First-principles data

When the etch step (*Ge)(*GeH)(*Si)Si(OH) + HF(g) + HF(g) → (*Ge)(*GeH)SiF(OH) + *SiH + HF(g) (HF breaking the Si-Si back bond, with a second HF as the proton's relay) on (OH + H)/Si0.5Ge0.5(100) (one Si–OH and one Ge–H per dimer, alternate sides of the row) (at the Si that starts bonded to O at 1.66, Si at 2.36, Ge at 2.40 and Ge at 2.47 Å, whose 2.36 Å bond breaks, 1.22 nm² cell) is calculated with r2SCAN+rVV10 (remark: its k-points omit Γ, so the gap may be too wide; one random arrangement of the alloy), the highest occupied level of the slab relative to the vacuum level before reaction is -4.73 eV, the E_LUMO (slab, before reaction, vs. vacuum) is -3.24 eV, the vacuum-aligned highest occupied level of the product slab, free of gaseous products is -4.96 eV and the lowest unoccupied eigenvalue of the reacted slab, referenced to the vacuum level, with no gas-phase products present is -3.29 eV.
When an Pt atom adsorbed on free-standing defective graphene with a tetravacancy, one C and its first-neighbour shell being absent is calculated with rev-vdW-DF2 on r2SCAN+rVV10 geometries (remark: the same calculation in r2SCAN+rVV10 missed its lab check), the −ΔE_ads at the most stable site, relative to the free atom is 5.23 eV and the energy of the most strongly bound site measured from the adatom state on the pristine sheet is -3.37 eV.